Simulation summary

MoVN2 (P-6m2) by GGA-PBE → DOS within ~0.2 eV of E_F 0.423 states/eV per atom, Fermi-surface average of v_F 3.522 10⁵ m/s
KAu2 (P6/mmm) by PBE+D3 → DOS within ~0.2 eV of E_F 0.205 states/eV per atom, Fermi-surface average of v_F 10.01 10⁵ m/s
hcp zinc, -1.2% biaxial strain in the (0001) plane by GGA-PBEsol (remark: doubtful: the average over energy may be far from the value at the Fermi level itself, and can even change the other way) → DOS within ~0.2 eV of E_F 0.203 states/eV per atom
AlB2-type titanium diboride (P6/mmm) by DFT-LDA → DOS within ~0.2 eV of E_F 0.124 states/eV per atom